r2SCAN predicts that a Mg–In defect pair (Mg_Ga–In_Ga) in wurtzite GaN (charge -1, Cs symmetry, local vibrational mode: the highest of 3, in a phonon gap) has a mode kinetic energy fraction on the defect Mg of 0.40, a fraction of the mode's kinetic energy on a nearby Ga atom (largest contribution among 3 such atoms) of 0.09, a normalized kinetic energy distribution (KED) weight of the Ga atom contributing 2nd most to the mode out of 3 nearby of 0.09, a squared amplitude of the normalized mass-weighted eigenvector on a nearby Ga atom (3rd largest value among 3 such atoms) of 0.04, a mode kinetic energy fraction on N at 2.02 Å from the defect Mg atom (higher value of 2 such neighbors) of 0.04 and a fraction of the mode's kinetic energy on an N atom 2.02 Å from the defect's Mg (smaller fraction of 2 such atoms) of 0.03.